Simulation summary

At the HSE06 on r2SCAN geometries level, a Ga atom (bonded to 4 O; 3.60 Å from the defect) at an O vacancy (charge 0; the missing O was bonded to 2 In, 1 Ga and 1 Zn; nearest metals Zn at 1.5 Å, In at 1.9 Å, Ga at 2.1 Å, In at 3.0 Å and Ga at 3.6 Å) in melt-quenched amorphous InGaZnO4 (quench rate 3 K/ps) (remark: such values missed their lab check; a learned potential made the glass; includes a lasting rearrangement of the glass) shows a NQCC C_Q for Ga-71 of 20.3 MHz.